Relaxed structures from a DFT study of these cases:
- bis(ethylcyclopentadienyl)ruthenium adsorbed on a full inhibitor layer of aniline (bound by aniline → C6H6N* + H*; 1.4 per nm²) on dried amorphous SiO2, with strained, exposed Si and 1.4 free OH per nm²
- the reaction Ru(EtCp)2 → RuC14H17* + H* (Ru(EtCp)2 = bis(ethylcyclopentadienyl)ruthenium) at a full inhibitor layer of aniline (bound by aniline → C6H6N* + H*; 1.4 per nm²) on dried amorphous SiO2, with strained, exposed Si and 1.4 free OH per nm²
- the reaction [C6H5N]H* + Ru(EtCp)2 → [C6H5N]Ru(EtCp)* + EtCpH (Ru(EtCp)2 = bis(ethylcyclopentadienyl)ruthenium) at a full inhibitor layer of aniline (bound by aniline → C6H6N* + H*; 1.4 per nm²) on dried amorphous SiO2, with strained, exposed Si and 1.4 free OH per nm²
- bis(ethylcyclopentadienyl)ruthenium adsorbed on a full inhibitor layer of aniline (bound by aniline → C6H6N* + H*; 1.4 per nm²), less one molecule per cell, on dried amorphous SiO2, with strained, exposed Si and 1.4 free OH per nm²
- the reaction Ru(EtCp)2 → RuC14H17* + H* (Ru(EtCp)2 = bis(ethylcyclopentadienyl)ruthenium) at a full inhibitor layer of aniline (bound by aniline → C6H6N* + H*; 1.4 per nm²), less one molecule per cell, on dried amorphous SiO2, with strained, exposed Si and 1.4 free OH per nm²
- the reaction [C6H5N]H* + Ru(EtCp)2 → [C6H5N]Ru(EtCp)* + EtCpH (Ru(EtCp)2 = bis(ethylcyclopentadienyl)ruthenium) at a full inhibitor layer of aniline (bound by aniline → C6H6N* + H*; 1.4 per nm²), less one molecule per cell, on dried amorphous SiO2, with strained, exposed Si and 1.4 free OH per nm²

They can include metastable forms and reference structures, such as a clean host or a free molecule. Learned potentials proposed many of the starting structures, and made any amorphous part.

A slab (C26H40N2O58RuSi29), relaxed in r2SCAN+rVV10 with the first 34 atoms held:
156
Lattice="12.0481 0 0 -0.1842 12.0409 0 0 0 30" pbc="T T F"
H 6.495 8.504 6
H 1.397 2.37 6.221
H 5.891 4.253 6.189
H 11.44 11.547 6.236
O 0.269 11.591 6.618
O 0.771 2.226 6.933
O 8.161 3.645 7.092
H 10.633 4.226 7.212
Si 6.606 3.958 7.436
Si 6.571 8.685 7.449
Si 0.771 0.764 7.654
O 7.192 10.182 7.744
H 2.94 4.14 7.884
Si 9.444 3.98 8.027
O 5.941 2.668 8.148
O 7.549 7.546 8.092
O 5.076 8.57 8.086
O 2.237 0.405 8.21
O 6.488 5.182 8.481
O 9.145 0.083 8.704
O 11.695 0.874 8.784
O 9.067 5.368 8.81
O 3.884 10.753 8.875
O 9.703 2.679 8.951
Si 7.654 6.183 8.968
Si 7.948 10.878 9.001
Si 3.326 0.06 9.346
Si 10.2 1.178 9.301
Si 4.285 9.267 9.312
O 8.806 9.659 9.647
O 2.968 8.441 9.835
O 6.863 11.426 10.101
O 5.329 9.28 10.562
O 2.308 11.819 10.685
Si 3.017 4.285 9.323
O 3.012 5.88 9.448
O 4.468 1.165 9.661
Si 5.361 2.515 9.661
O 4.384 3.748 9.993
O 1.813 3.546 10.123
O 7.354 6.39 10.556
Si 2.853 7.014 10.556
O 6.538 2.629 10.779
O 10.338 1.082 10.907
O 1.397 6.777 11.233
Si 9.176 9.486 11.226
O 11.742 3.235 11.531
O 10.638 10.058 11.543
Si 1.307 3.278 11.639
O 4.139 7.014 11.559
O 9.051 3.184 11.744
O 9.038 7.955 11.659
Si 7.081 11.498 11.705
Si 10.448 2.357 11.908
Si 4.983 8.376 11.905
O 7.942 0.872 12.047
Si 7.613 2.453 11.974
Si 7.722 7.067 11.987
Si 1.998 0.259 12.138
O 8.124 10.348 12.107
O 1.966 1.899 12.229
O 0.309 11.807 12.367
O 6.43 7.963 12.478
O 1.691 4.556 12.584
Si 1.147 6.096 12.687
O 5.797 11.379 12.69
O 4.005 9.208 12.885
Si 11.397 10.613 12.851
O 8.045 6.096 13.235
O 2.727 11.545 13.244
H 3.872 4.738 13.267
O 11.677 6.068 13.263
O 10.693 1.874 13.431
O 0.183 9.352 13.412
O 7.127 2.837 13.469
H 5.824 6.058 13.687
O 1.896 7.161 13.672
O 10.396 11.307 13.947
Si 3.331 10.213 13.961
C 4.287 4.733 14.264
Si 5.847 11.408 14.337
Si 1.089 8.406 14.371
Si 10.236 0.763 14.512
C 5.418 5.485 14.499
O 8.589 8.281 14.603
H 7.845 8.901 14.627
H 1.107 1.523 14.723
O 8.646 0.946 14.766
Si 7.33 1.925 14.807
Si 8.345 6.68 14.773
H 7.961 10.979 14.787
O 6.082 0.888 14.867
Si 11.405 6.238 14.884
O 2.257 9.414 14.888
O 7.108 10.538 14.878
O 4.521 10.717 14.926
H 2.776 3.433 15.086
O 9.84 6.135 15.152
C 3.681 3.993 15.275
O 0.049 7.656 15.376
H 3.401 1.067 15.516
C 1.267 1.068 15.696
H 11.883 4.181 15.657
O 0.141 5.089 15.724
C 6.057 5.513 15.757
N 7.238 6.202 15.974
H 6.082 8.307 16.023
C 2.557 0.818 16.147
N 10.913 1.033 16.055
O 7.481 2.805 16.135
H 6.789 3.483 16.292
C 0.168 0.775 16.505
C 4.249 4.037 16.538
H 10.23 1.06 16.799
H 9.257 4.425 16.789
C 5.411 4.77 16.776
H 8.471 9.261 16.881
C 6.244 8.715 17.021
H 5.759 9.702 17.05
H 4.043 6.862 17.178
C 2.772 0.278 17.408
H 3.789 3.497 17.359
C 7.691 8.773 17.446
H 3.423 9.259 17.524
H 3.781 0.08 17.749
C 0.388 0.239 17.777
H 5.802 4.837 17.783
C 9.158 4.88 17.759
H 10.774 6.431 17.767
Ru 7.841 6.639 18.042
C 4.291 7.349 18.123
C 5.71 7.814 18.107
C 1.495 12.037 18.222
C 9.932 5.965 18.252
H 2.3 8.185 18.347
C 3.335 8.533 18.333
H 11.586 0.007 18.409
H 7.481 3.7 18.649
C 8.172 4.524 18.725
H 4.145 6.604 18.91
C 7.744 8.601 18.851
C 6.523 7.951 19.238
H 1.648 11.615 19.208
H 3.54 9.046 19.275
C 9.406 6.286 19.54
H 8.534 8.918 19.515
C 8.313 5.41 19.834
H 9.776 7.057 20.199
H 6.266 7.629 20.238
H 6.518 5.086 20.927
C 7.567 5.324 21.125
H 8.142 3.279 21.574
H 7.586 6.296 21.627
C 8.175 4.262 22.045
H 9.219 4.491 22.263
H 7.631 4.208 22.989

A slab (C19H30N2O58RuSi29), relaxed in r2SCAN+rVV10 with the first 34 atoms held:
139
Lattice="12.0481 0 0 -0.1842 12.0409 0 0 0 30" pbc="T T F"
H 6.495 8.504 6
H 1.397 2.37 6.221
H 5.891 4.253 6.189
H 11.44 11.547 6.235
O 0.269 11.591 6.618
O 0.771 2.226 6.933
O 8.161 3.645 7.092
H 10.633 4.226 7.212
Si 6.606 3.958 7.436
Si 6.571 8.685 7.449
Si 0.771 0.764 7.654
O 7.192 10.182 7.744
H 2.94 4.14 7.884
Si 9.444 3.98 8.027
O 5.941 2.668 8.148
O 7.549 7.546 8.092
O 5.076 8.57 8.086
O 2.237 0.405 8.21
O 6.488 5.182 8.481
O 9.145 0.083 8.704
O 11.695 0.874 8.784
O 9.067 5.368 8.81
O 3.884 10.753 8.875
O 9.703 2.679 8.951
Si 7.654 6.183 8.968
Si 7.948 10.878 9.001
Si 3.326 0.06 9.346
Si 10.2 1.178 9.301
Si 4.285 9.267 9.312
O 8.806 9.659 9.647
O 2.968 8.441 9.835
O 6.863 11.426 10.101
O 5.329 9.28 10.562
O 2.308 11.819 10.685
Si 3.024 4.292 9.324
O 3.048 5.889 9.439
O 4.472 1.161 9.662
Si 5.363 2.513 9.659
O 4.385 3.741 9.994
O 1.812 3.58 10.135
O 7.337 6.418 10.538
Si 2.86 7.012 10.553
O 6.551 2.634 10.762
O 10.369 1.111 10.903
O 1.405 6.748 11.223
Si 9.163 9.5 11.23
O 10.617 10.092 11.54
O 11.77 3.269 11.577
O 4.129 7.03 11.577
O 9.064 3.201 11.749
Si 1.341 3.299 11.662
O 9.025 7.974 11.69
Si 7.082 11.517 11.713
Si 10.469 2.381 11.911
Si 4.984 8.383 11.916
O 7.983 0.881 11.997
Si 7.629 2.454 11.953
Si 7.707 7.069 11.968
Si 2 0.275 12.131
O 8.104 10.345 12.118
O 1.994 1.908 12.215
O 0.307 11.829 12.36
O 6.421 7.939 12.503
O 1.783 4.56 12.612
Si 1.189 6.084 12.69
Si 11.393 10.637 12.841
O 5.834 11.44 12.751
O 4.035 9.24 12.904
O 8.075 6.026 13.137
O 2.718 11.564 13.248
O 11.726 6.008 13.282
O 10.687 1.871 13.425
O 7.094 2.806 13.44
O 0.179 9.364 13.373
O 1.904 7.191 13.652
Si 3.334 10.238 13.969
O 10.415 11.313 13.969
Si 1.079 8.427 14.343
Si 5.856 11.427 14.406
Si 10.22 0.771 14.51
O 8.623 0.911 14.732
Si 8.384 6.455 14.699
H 7.633 8.643 14.718
H 1.057 0.462 14.785
Si 7.349 1.949 14.813
O 8.412 8.076 14.808
H 7.938 10.753 14.829
H 5.114 4.202 14.893
Si 11.45 6.207 14.897
O 2.233 9.444 14.871
O 6.114 0.901 14.97
O 7.033 10.451 14.962
O 4.488 10.778 14.953
O 9.881 6.005 15.134
O 0.021 7.676 15.331
H 3.336 1.199 15.36
H 2.779 4.76 15.49
C 4.885 5.095 15.462
C 1.214 1.127 15.625
N 7.29 5.633 15.701
O 0.257 5.162 15.79
C 3.587 5.413 15.796
C 5.938 5.959 15.832
H 7.468 3.936 15.882
H 0.024 4.231 15.868
N 10.87 1.141 16.046
C 2.497 1.532 15.96
O 7.516 2.943 16.05
C 0.115 1.539 16.384
C 3.284 6.563 16.542
C 5.62 7.133 16.58
H 10.173 1.422 16.721
H 6.405 7.893 16.728
H 2.253 6.766 16.804
C 4.29 7.424 16.925
C 2.715 2.348 17.065
H 3.719 2.665 17.317
C 0.339 2.366 17.492
H 4.067 8.334 17.469
Ru 7.301 6.101 17.719
C 1.628 2.761 17.825
H 11.543 2.695 18.092
H 8.8 3.771 18.245
H 10.095 6.157 18.337
H 6.278 3.05 18.69
H 1.778 3.411 18.679
C 8.46 4.673 18.732
H 4.459 4.803 18.71
C 9.13 5.93 18.765
C 7.178 4.823 19.387
C 6.162 3.739 19.532
C 8.265 6.858 19.458
C 4.725 4.24 19.608
H 8.474 7.905 19.621
H 4.035 3.4 19.703
C 7.097 6.169 19.879
H 6.401 3.164 20.436
H 6.259 6.606 20.399
H 4.572 4.891 20.471

A slab (C20H33NO58RuSi29), relaxed in r2SCAN+rVV10 with the first 34 atoms held:
142
Lattice="12.0481 0 0 -0.1842 12.0409 0 0 0 30" pbc="T T F"
H 6.495 8.504 6
H 1.397 2.37 6.221
H 5.891 4.253 6.189
H 11.44 11.547 6.235
O 0.269 11.591 6.618
O 0.771 2.226 6.933
O 8.161 3.645 7.092
H 10.633 4.226 7.212
Si 6.606 3.958 7.436
Si 6.571 8.685 7.449
Si 0.771 0.764 7.654
O 7.192 10.182 7.744
H 2.94 4.14 7.884
Si 9.444 3.98 8.027
O 5.941 2.668 8.148
O 7.549 7.546 8.092
O 5.076 8.57 8.086
O 2.237 0.405 8.21
O 6.488 5.182 8.481
O 9.145 0.083 8.704
O 11.695 0.874 8.784
O 9.067 5.368 8.81
O 3.884 10.753 8.875
O 9.703 2.679 8.951
Si 7.654 6.183 8.968
Si 7.948 10.878 9.001
Si 3.326 0.06 9.346
Si 10.2 1.178 9.301
Si 4.285 9.267 9.312
O 8.806 9.659 9.647
O 2.968 8.441 9.835
O 6.863 11.426 10.101
O 5.329 9.28 10.562
O 2.308 11.819 10.685
Si 2.945 4.262 9.358
O 2.964 5.862 9.481
O 4.481 1.15 9.65
Si 5.345 2.513 9.657
O 4.331 3.714 9.999
O 1.736 3.564 10.223
O 7.382 6.367 10.565
Si 2.858 7.016 10.58
O 6.531 2.611 10.777
O 10.328 1.03 10.885
Si 9.259 9.526 11.208
O 1.431 6.781 11.319
O 4.18 7.011 11.542
O 9.106 7.98 11.572
O 10.701 10.096 11.63
O 9.068 3.16 11.699
Si 7.09 11.509 11.681
Si 1.329 3.246 11.78
O 11.765 3.037 11.892
Si 7.793 7.112 11.94
Si 5.034 8.36 11.9
Si 10.382 2.21 11.996
Si 7.608 2.502 11.979
O 8.168 10.379 12.043
O 7.917 0.895 12.14
Si 2.07 0.238 12.195
O 2.093 1.883 12.275
O 6.499 7.972 12.453
O 5.784 11.429 12.619
O 0.365 11.842 12.558
O 1.731 4.565 12.676
Si 1.229 6.13 12.8
O 4.115 9.188 12.919
Si 11.397 10.65 12.999
O 8.218 6.254 13.249
O 2.889 11.55 13.259
O 10.183 1.45 13.389
O 7.125 2.997 13.439
O 11.793 6.117 13.461
O 0.262 9.44 13.561
O 2.01 7.245 13.709
H 6.211 5.347 13.85
H 3.998 4.315 13.932
Si 3.576 10.257 13.998
O 10.236 11.172 14.06
Si 9.259 0.31 14.181
Si 6.075 11.63 14.236
O 9.016 8.576 14.42
H 8.387 9.305 14.352
O 7.698 11.315 14.377
Si 1.256 8.505 14.45
C 5.567 5.546 14.692
Si 8.598 7.024 14.654
O 6.037 1.087 14.784
H 0.434 1.433 14.805
C 4.311 4.951 14.753
Si 7.191 2.242 14.905
O 2.465 9.499 14.931
O 4.887 10.717 14.878
Si 11.538 6.369 15.081
O 8.6 1.457 15.184
O 9.94 6.379 15.293
O 0.256 7.766 15.503
H 2.934 0.61 15.63
H 3.449 2.279 15.707
C 6.018 6.359 15.742
C 0.448 1.807 15.818
C 3.468 5.16 15.836
N 7.293 6.926 15.756
H 2.487 4.706 15.877
H 6.372 4.008 15.967
O 0.186 5.241 15.988
O 6.967 3.257 16.117
H 11.864 4.355 16.104
H 10.36 2.432 16.154
H 11.164 10.138 16.234
C 2.991 1.475 16.296
C 11.368 2.344 16.528
H 7.471 7.417 16.623
C 1.599 1.878 16.668
C 5.156 6.577 16.826
H 8.758 11.074 16.756
C 3.901 5.988 16.867
H 4.86 0.813 17.149
C 11.384 10.558 17.204
H 1.54 10.233 17.439
C 3.884 1.159 17.487
Ru 0.076 0.599 17.598
H 5.485 7.21 17.645
H 3.252 6.174 17.715
C 11.824 2.736 17.829
C 0.609 10.597 17.848
C 8.934 11.183 17.831
H 8.86 1.288 17.913
C 1.174 2.457 17.907
H 3.434 0.384 18.112
H 7.358 0.377 18.109
H 4.046 2.044 18.106
C 10.409 11.134 18.08
H 8.48 10.296 18.293
C 8.422 0.392 18.354
H 11.219 3.187 18.601
H 1.804 2.645 18.762
C 0.429 11.201 19.13
C 11.094 11.532 19.272
H 8.508 0.47 19.439
H 1.201 11.379 19.863
H 10.645 12.002 20.134

A slab (C20H33NO58RuSi29), relaxed in r2SCAN+rVV10 with the first 34 atoms held:
142
Lattice="12.0481 0 0 -0.1842 12.0409 0 0 0 30" pbc="T T F"
H 6.495 8.504 6
H 1.397 2.37 6.221
H 5.891 4.253 6.189
H 11.44 11.547 6.235
O 0.269 11.591 6.618
O 0.771 2.226 6.933
O 8.161 3.645 7.092
H 10.633 4.226 7.212
Si 6.606 3.958 7.436
Si 6.571 8.685 7.449
Si 0.771 0.764 7.654
O 7.192 10.182 7.744
H 2.94 4.14 7.884
Si 9.444 3.98 8.027
O 5.941 2.668 8.148
O 7.549 7.546 8.092
O 5.076 8.57 8.086
O 2.237 0.405 8.21
O 6.488 5.182 8.481
O 9.145 0.083 8.704
O 11.695 0.874 8.784
O 9.067 5.368 8.81
O 3.884 10.753 8.875
O 9.703 2.679 8.951
Si 7.654 6.183 8.968
Si 7.948 10.878 9.001
Si 3.326 0.06 9.346
Si 10.2 1.178 9.301
Si 4.285 9.267 9.312
O 8.806 9.659 9.647
O 2.968 8.441 9.835
O 6.863 11.426 10.101
O 5.329 9.28 10.562
O 2.308 11.819 10.685
Si 2.963 4.267 9.351
O 3.031 5.867 9.457
O 4.489 1.142 9.647
Si 5.353 2.504 9.661
O 4.333 3.698 10.005
O 1.73 3.605 10.205
O 7.38 6.387 10.561
Si 2.868 7.01 10.556
O 6.537 2.6 10.784
O 10.339 1.034 10.883
O 1.414 6.759 11.232
Si 9.215 9.521 11.223
O 4.154 7.025 11.564
O 10.654 10.114 11.618
O 9.078 3.168 11.682
O 9.07 7.987 11.667
Si 7.067 11.525 11.686
Si 1.33 3.265 11.758
O 11.767 3.059 11.882
Si 5.014 8.375 11.908
Si 10.391 2.218 11.988
Si 7.625 2.503 11.981
Si 7.754 7.09 11.968
O 8.103 10.355 12.05
O 7.947 0.893 12.133
Si 2.051 0.26 12.185
O 2.095 1.902 12.229
O 6.465 7.957 12.479
O 0.336 11.872 12.515
O 5.753 11.518 12.62
O 1.734 4.586 12.658
Si 1.206 6.146 12.72
O 4.114 9.234 12.914
Si 11.374 10.685 12.967
O 8.117 6.152 13.242
O 2.857 11.576 13.257
O 10.183 1.461 13.379
O 7.167 2.993 13.449
O 11.76 6.134 13.355
O 0.244 9.471 13.512
O 1.966 7.279 13.622
Si 3.554 10.297 13.994
O 10.211 11.172 14.041
Si 9.236 0.315 14.154
Si 6.052 11.689 14.246
H 5.556 5.12 14.38
Si 1.233 8.532 14.394
H 7.947 8.988 14.386
O 7.666 11.348 14.358
Si 8.512 6.748 14.719
O 8.606 8.364 14.701
H 3.136 5.226 14.848
O 6.055 1.133 14.851
Si 7.236 2.264 14.932
H 1.597 3.201 14.899
O 2.445 9.502 14.9
O 4.862 10.768 14.872
Si 11.555 6.356 14.978
O 8.642 1.456 15.202
C 5.184 5.697 15.22
O 9.973 6.28 15.238
C 1.666 2.265 15.432
O 0.217 7.773 15.424
H 11.601 1.525 15.477
C 3.826 5.758 15.49
C 0.588 1.377 15.744
O 0.321 5.257 15.827
C 2.871 1.689 15.934
H 3.86 2.115 15.861
N 7.487 6.074 15.937
H 7.245 4.243 15.989
H 0.04 4.363 16.045
O 6.959 3.309 16.099
C 6.086 6.309 16.09
H -0.108 10.468 16.054
C 1.119 0.242 16.443
C 2.535 0.444 16.551
C 3.348 6.458 16.593
H 7.952 6.189 16.833
H 2.286 6.477 16.8
H 10.377 3.214 16.879
C 0.15 11.097 16.914
H 3.049 11.814 17.029
C 5.612 7.034 17.181
H 11.24 11.447 17.31
C 4.247 7.11 17.427
H 1.789 9.825 17.543
Ru 1.51 2.051 17.6
C 10.07 3.662 17.829
H 10.399 4.703 17.843
H 6.318 7.521 17.846
H 8.979 3.648 17.851
C 0.868 10.247 17.952
H 0.746 4.824 18.214
H 3.888 7.668 18.284
H 0.239 9.415 18.27
C 1.006 3.887 18.681
H 3.232 4.045 18.846
H 1.131 10.844 18.827
H 10.277 1.85 18.971
C 10.645 2.879 19.002
C 2.33 3.48 19.028
C 0.092 2.852 19.072
C 2.247 2.192 19.638
C 0.871 1.808 19.665
H 10.265 3.308 19.938
H 3.077 1.611 20.01
H 0.472 0.89 20.07

A slab (C20H33NO58RuSi29), relaxed in r2SCAN+rVV10 with the first 34 atoms held:
142
Lattice="12.0481 0 0 -0.1842 12.0409 0 0 0 30" pbc="T T F"
H 6.495 8.504 6
H 1.397 2.37 6.221
H 5.891 4.253 6.189
H 11.44 11.547 6.235
O 0.269 11.591 6.618
O 0.771 2.226 6.933
O 8.161 3.645 7.092
H 10.633 4.226 7.212
Si 6.606 3.958 7.436
Si 6.571 8.685 7.449
Si 0.771 0.764 7.654
O 7.192 10.182 7.744
H 2.94 4.14 7.884
Si 9.444 3.98 8.027
O 5.941 2.668 8.148
O 7.549 7.546 8.092
O 5.076 8.57 8.086
O 2.237 0.405 8.21
O 6.488 5.182 8.481
O 9.145 0.083 8.704
O 11.695 0.874 8.784
O 9.067 5.368 8.81
O 3.884 10.753 8.875
O 9.703 2.679 8.951
Si 7.654 6.183 8.968
Si 7.948 10.878 9.001
Si 3.326 0.06 9.346
Si 10.2 1.178 9.301
Si 4.285 9.267 9.312
O 8.806 9.659 9.647
O 2.968 8.441 9.835
O 6.863 11.426 10.101
O 5.329 9.28 10.562
O 2.308 11.819 10.685
Si 2.947 4.263 9.358
O 2.971 5.862 9.482
O 4.482 1.148 9.65
Si 5.346 2.512 9.657
O 4.331 3.711 9.998
O 1.736 3.567 10.22
O 7.381 6.367 10.565
Si 2.86 7.016 10.579
O 6.532 2.609 10.777
O 10.327 1.03 10.885
Si 9.257 9.525 11.209
O 1.431 6.78 11.313
O 4.178 7.013 11.546
O 9.103 7.978 11.576
O 10.699 10.094 11.627
O 9.068 3.161 11.699
Si 7.089 11.51 11.682
Si 1.328 3.248 11.778
O 11.764 3.04 11.889
Si 7.79 7.11 11.942
Si 5.033 8.362 11.901
Si 10.382 2.211 11.997
Si 7.608 2.504 11.981
O 8.166 10.379 12.043
O 7.917 0.896 12.144
Si 2.066 0.239 12.193
O 2.09 1.884 12.273
O 6.497 7.972 12.453
O 5.783 11.43 12.618
O 0.362 11.843 12.555
O 1.733 4.566 12.674
Si 1.229 6.131 12.795
O 4.116 9.195 12.918
Si 11.394 10.649 12.996
O 8.207 6.247 13.252
O 2.885 11.552 13.258
O 10.186 1.453 13.391
O 7.123 3.005 13.438
O 11.794 6.118 13.455
O 0.26 9.44 13.561
O 2.01 7.247 13.705
H 6.146 5.404 13.857
H 3.915 4.412 13.98
Si 3.573 10.261 13.997
O 10.23 11.171 14.053
Si 9.256 0.312 14.178
Si 6.072 11.634 14.235
Si 1.256 8.505 14.448
O 9 8.566 14.418
H 8.368 9.293 14.361
O 7.694 11.315 14.379
C 5.538 5.576 14.732
Si 8.598 7.01 14.657
O 6.034 1.093 14.778
H 0.435 1.441 14.793
C 4.274 5.003 14.814
Si 7.188 2.247 14.902
O 2.464 9.501 14.929
O 4.881 10.726 14.879
Si 11.544 6.366 15.076
O 8.596 1.46 15.18
O 9.947 6.375 15.286
O 0.259 7.764 15.5
H 2.944 0.662 15.57
H 3.467 2.321 15.737
C 0.451 1.817 15.806
C 6.042 6.335 15.797
N 7.325 6.88 15.79
C 3.477 5.177 15.938
H 6.374 4.015 15.97
H 2.489 4.742 15.994
O 0.193 5.234 15.977
H 10.361 2.433 16.149
O 6.962 3.259 16.117
H 11.868 4.349 16.09
H 11.13 10.164 16.212
C 2.999 1.491 16.28
C 11.37 2.347 16.52
C 1.604 1.885 16.655
H 7.547 7.319 16.674
H 8.736 11.111 16.788
C 5.229 6.514 16.925
C 3.965 5.947 16.989
H 4.856 0.779 17.12
C 11.371 10.576 17.18
H 1.53 10.234 17.371
C 3.877 1.111 17.464
Ru 0.084 0.605 17.578
C 11.827 2.734 17.824
H 5.603 7.102 17.758
C 0.609 10.601 17.8
H 8.881 1.328 17.923
C 1.178 2.457 17.899
H 3.356 6.103 17.871
C 8.937 11.222 17.858
H 3.416 0.305 18.041
H 4.033 1.961 18.131
C 10.416 11.156 18.078
H 7.379 0.431 18.185
H 8.482 10.342 18.334
C 8.451 0.441 18.389
H 11.22 3.172 18.602
H 1.809 2.636 18.756
C 0.459 11.2 19.089
C 11.129 11.542 19.259
H 8.58 0.532 19.47
H 1.247 11.374 19.806
H 10.701 12.017 20.13

A slab (C6H15NO58Si29), relaxed in r2SCAN+rVV10 with the first 34 atoms held:
109
Lattice="12.0481 0 0 -0.1842 12.0409 0 0 0 25" pbc="T T F"
H 6.495 8.504 6
H 1.397 2.37 6.221
H 5.891 4.253 6.189
H 11.44 11.547 6.236
O 0.269 11.591 6.618
O 0.771 2.226 6.933
O 8.161 3.645 7.092
H 10.633 4.226 7.212
Si 6.606 3.958 7.436
Si 6.571 8.685 7.449
Si 0.771 0.764 7.654
O 7.192 10.182 7.744
H 2.94 4.14 7.884
Si 9.444 3.98 8.027
O 5.941 2.668 8.148
O 7.549 7.546 8.092
O 5.076 8.57 8.086
O 2.237 0.405 8.21
O 6.488 5.182 8.481
O 9.145 0.083 8.704
O 11.695 0.874 8.784
O 9.067 5.368 8.81
O 3.884 10.753 8.875
O 9.703 2.679 8.951
Si 7.654 6.183 8.968
Si 7.948 10.878 9.001
Si 3.326 0.06 9.347
Si 10.2 1.178 9.301
Si 4.285 9.267 9.312
O 8.806 9.659 9.647
O 2.968 8.441 9.835
O 6.863 11.426 10.101
O 5.329 9.28 10.562
O 2.308 11.819 10.685
Si 2.938 4.26 9.353
O 2.967 5.861 9.462
O 4.486 1.149 9.654
Si 5.348 2.518 9.666
O 4.32 3.711 9.995
O 1.72 3.572 10.214
O 7.415 6.389 10.567
Si 2.846 7.011 10.56
O 6.518 2.649 10.806
O 10.323 1.023 10.882
Si 9.248 9.529 11.215
O 1.403 6.776 11.268
O 4.148 7.009 11.545
O 10.702 10.083 11.625
O 9.068 3.157 11.73
O 9.069 8.014 11.707
Si 7.084 11.525 11.681
Si 1.316 3.247 11.771
O 11.754 3.029 11.9
Si 4.998 8.366 11.89
Si 10.373 2.191 12.003
Si 7.596 2.52 12.017
Si 7.75 7.104 11.983
O 8.181 10.411 12.041
O 7.893 0.913 12.126
Si 2.073 0.243 12.195
O 2.081 1.887 12.261
O 6.447 7.963 12.439
O 5.789 11.413 12.624
O 0.374 11.823 12.558
O 1.714 4.574 12.661
Si 1.215 6.138 12.752
O 4.074 9.211 12.887
Si 11.411 10.631 12.991
O 8.096 6.226 13.298
O 2.895 11.582 13.271
O 10.196 1.386 13.374
O 11.783 6.153 13.415
O 7.162 2.986 13.505
O 0.26 9.401 13.542
O 2.021 7.246 13.649
Si 3.583 10.279 13.989
O 10.258 11.11 14.086
Si 9.28 0.263 14.197
Si 6.096 11.602 14.243
H 8.147 9.171 14.332
Si 1.293 8.503 14.425
O 7.72 11.301 14.359
H 5.459 6.344 14.489
O 6.074 1.054 14.801
Si 8.367 6.891 14.789
O 7.871 8.422 14.87
O 2.475 9.507 14.912
O 4.894 10.703 14.872
Si 7.242 2.187 14.951
Si 11.495 6.46 15.013
O 9.936 6.754 15.15
O 8.667 1.414 15.218
H 3.131 6.037 15.205
C 5.236 6.106 15.525
O 0.345 7.741 15.504
H 11.553 4.371 15.833
O -0.069 5.224 15.94
C 3.921 5.924 15.932
N 7.614 6.056 16.063
O 7.028 3.118 16.225
H 6.348 3.802 16.257
C 6.28 5.951 16.444
H 8.252 5.722 16.771
C 3.611 5.591 17.244
H 2.579 5.448 17.538
C 5.963 5.613 17.768
C 4.644 5.435 18.16
H 6.767 5.48 18.484
H 4.429 5.169 19.188
